Calculated properties

| Crystal | System | Functional | Remark | Al 2p3/2 binding energy shift relative to the substrate peak [eV] |
|---|---|---|---|---|
| bare α-Al2O3 (0001) substrate | surface Al atom (bonded to 3 O, and to C of the adsorbate; 0.6 Å above the adsorbate-free surface's top heavy atom) beside reacted ZnMe2 (split into CH3Zn (on O) and CH3 (on Al)), adsorption density 0.73 nm⁻² | HSE06 ΔSCF on r2SCAN+rVV10 geometries | its lab check passed, but had no case like this; other products may be lower | -1.35 |